First-principles data

Q: What does PW91 give for In₂GaSb₃ (Imm2)?
A: The cell volume per atom is 34.6 Å³/atom.

Task: estimate the LDA result for Sc₂Zn₂InGaO₈ (Cm).
Answer: electron effective mass 0.26 m_0